{"compound": "ordered W₀.₅Mo₀.₅Te₂", "space_group": "#35", "system": "two-dimensional structure, 1-layer", "method": "rev-vdW-DF2", "EA [eV]": 3.8}
{"compound": "AuNbS₃", "space_group": "#11", "system": "two-dimensional structure, 2-layer", "method": "HSE06+D3", "EA [eV]": 5.3}
{"compound": "CdSn₃Te₄", "space_group": "#123", "system": "(110) surface plane, 12.4 Å thick film", "method": "HISS", "remark": "doubtful", "EA [eV]": 4.1}
{"compound": "CsAlH₂", "space_group": "#63", "system": "(100) surface plane, 11.9 Å thick film", "method": "vdW-DF", "EA [eV]": 1.3}
{"compound": "SrMgBiI", "space_group": "R-3m", "system": "sheet, 1 layer", "method": "LDA", "EA [eV]": 3.9}
{"compound": "dittmarite-type KH₂MnPO₅", "system": "(100) surface plane, 8.5 Å thick film", "method": "r²SCAN", "remark": "not the ground state", "EA [eV]": 2.1}
{"compound": "ordered PbS₀.₂₅Se₀.₅Te₀.₂₅", "space_group": "#123", "system": "(110) surface plane, 12.3 Å thick film", "method": "r²SCAN", "EA [eV]": 3.4}
{"compound": "ordered Mg₀.₄Zn₀.₆S", "space_group": "#44", "system": "(100) surface plane, 3.9 Å thick film", "method": "LDA", "EA [eV]": 3.4}
{"compound": "Ga₂SSeTe", "space_group": "#9", "system": "(010) surface plane, 10.3 Å thick film", "method": "sX-LDA", "EA [eV]": 4.4}
{"compound": "Cu2SnS3", "space_group": "Cmc21", "system": "(100) surface, 11.4 Å film", "method": "MS1", "EA [eV]": 4.4}
{"compound": "Al5AsSb4", "space_group": "Imm2", "system": "(100) surface, 4.3 Å film", "method": "r2SCAN+rVV10", "EA [eV]": 3.7}
{"compound": "ordered Mg₀.₄Zn₀.₆S₀.₈Se₀.₂", "space_group": "#8", "system": "(010) surface plane, 3.9 Å thick film", "method": "r²SCAN", "EA [eV]": 2.9}
{"compound": "ordered Sn₀.₄Ge₀.₆Se₀.₄Te₀.₆", "space_group": "#160", "system": "(112̄0) surface plane, 8.3 Å thick film", "method": "PBEsol", "EA [eV]": 4.1}
{"compound": "Cs3Cl2Br", "space_group": "P-3m1", "system": "(11-20) surface, 9.9 Å film", "method": "PBEsol+D3(BJ)", "EA [eV]": 1.3}
{"compound": "Ba₂OHI", "system": "slab cut parallel to the (100) plane, thickness: approx. 12 Å, indexing: ordered cell", "method": "HSE06", "EA [eV]": 1.2}
{"compound": "Si2GeSn", "space_group": "P2/m", "system": "(100) surface, 13.3 Å film, hydrogen-capped", "method": "r²SCAN", "EA [eV]": 4.0}
{"compound": "KZnP", "space_group": "#187", "system": "(112̄0) surface plane, 10.1 Å thick film", "method": "r2SCAN+rVV10", "EA [eV]": 2.4}
{"compound": "In2Te5(II)", "space_group": "C2/c", "system": "sheet, 3 layers", "method": "r2SCAN+D3(BJ)", "EA [eV]": 4.0}
{"compound": "Tl4ZrTe4", "space_group": "C2/m", "system": "(110) surface, 4.0 Å film", "method": "r²SCAN", "EA [eV]": 3.8}
{"compound": "ZnBi₂O₄", "space_group": "#12", "system": "(010) surface plane, 5.1 Å thick film", "method": "PBEsol", "EA [eV]": 3.3}
{"compound": "ordered Hg₀.₄Zn₀.₆Se₀.₆Te₀.₄", "space_group": "#8", "system": "(010) surface plane, 6.3 Å thick film", "method": "PBEsol", "EA [eV]": 4.0}
{"compound": "Ba4P2O", "space_group": "Cmce", "system": "(110) surface, 16.2 Å film", "method": "HSE06", "EA [eV]": 1.3}
{"compound": "Mg₂VI₆", "space_group": "#162", "system": "two-dimensional structure, 1-layer", "method": "r2SCAN+D3(BJ)", "EA [eV]": 3.0}
{"compound": "CrSeI", "space_group": "#11", "system": "two-dimensional structure, 2-layer", "method": "TM", "EA [eV]": 4.3}